{"compound": "Bi3V3N8", "space_group": "Pm", "system": "-1.6% uniaxial strain along [100]", "method": "PET-OMat-S (machine-learned potential)", "volume [Å³ per atom]": 16.2}